Calculated properties

Within SevenNet-l3i5 (machine-learned potential), monoclinic Fe4Pt3Pd2 (#12) (remark: doubtful: it relaxed to a cell whose proportions differ from the given one's by over 8%) is found to have a bulk modulus B of 200 GPa.

Within r²SCAN+SOC, a Ge_Sn center (site 1 of 3) in orthorhombic Ba2CuZn3Sn4 (#21) (1/12 substitution) is found to have a DOS near EF (about ±0.4 eV) of 0.317 states/eV per atom.

Within vdW-DF2, a 2D sheet of orthorhombic YFBr2 (#71) (1L nanosheet) is found to have an ionization potential of 7.66 eV.

Within LDA, a V_Se (q = 0) center (site 1 of 4) in a sheet of Mo3S2Se4 (calculated in a cell of 27 atoms) (remark: doubtful) is found to have an ionization potential of 5.43 eV.

Within rVV10, a P_S center (site 1 of 7) in trigonal ordered TaSnS3.5Se0.5 (#156) (1/28 substitution) is found to have a DOS near EF (about ±0.4 eV) of 0.363 states/eV per atom.

A neutral H interstitial in BeHg3S4 (Cm) (32-atom cell) was studied in HSE06, where its theoretical width of the largest electronic gap close to EF equals 1.106 eV and its theoretical gap between the highest occupied and lowest unoccupied levels equals 0.000 eV.

Within HSE06, Ba2Cd2SeS3O16 (P1) is found to have a theoretical band gap of 5.77 eV.

cubic MgPtCu4 (#216) was studied in WC, where its DOS near EF (about ±0.4 eV) equals 0.361 states/eV per atom.

A V_Sr (q = 0) center (site 3 of 3) in orthorhombic Sr5Bi3O (#69) (calculated in a cell of 36 atoms) was studied in PBEsol, where its DOS near EF (about ±0.4 eV) equals 0.236 states/eV per atom.

hexagonal Pd5AgSn3 (#193) was studied in r²SCAN+rVV10, where its cell volume per atom equals 16.9 Å3/atom.

La3Ni2N3P2 (I4/mmm) was studied in PBEsol, where its DOS near EF (about ±0.2 eV) equals 0.326 states/eV per atom, its Hill-averaged shear modulus GH equals 84.47 GPa, its aggregate Young's modulus Y (VRH) equals 214.9 GPa, its elastic modulus C11 equals 247.2 GPa, its elastic modulus C12 equals 101.0 GPa and its elastic modulus C13 equals 97.97 GPa.

Within PBEsol, a V_Cd (q = 0) center (site 1 of 3) in monoclinic ordered Cd0.75Zn0.25Te (#6) (calculated in a cell of 32 atoms) (remark: doubtful: the moment doesn't fit the electron count, so bands are partly filled on this k-mesh) is found to have a total magnetic moment per cell of 0.748 μB and a maximum site-projected spin moment of 0.102 μB.

Within r²SCAN+SOC, a Zr_Ti center in cubic Ti2Rh6B (#225) (1/8 substitution) is found to have a DOS near EF (about ±0.4 eV) of 0.537 states/eV per atom.

A (110)-oriented surface of tetragonal Ti2Ru3Ni2Al3 (#99) (slab thickness = 4.3 Å) was studied in HSE06, where its work function φ equals 4.60 eV.

Mg substituting for Si in Co2AlSi2 (P-3m1) (25% Mg) was studied in PBEsol, where its DOS near EF (about ±0.4 eV) equals 0.638 states/eV per atom.

Within r2SCAN, a P_i (q = 0) center in tetragonal Y2RuNi3P4 (#115) (calculated in a cell of 30 atoms) is found to have a maximum host-atom displacement of 0.889 Å.